DFT results

- HgCsF5 (space group Imma): r2SCAN meta-GGA (ρλ)_max (worst transport axis) 138 ×10⁻¹⁶ Ω m², transport spin polarization -44 %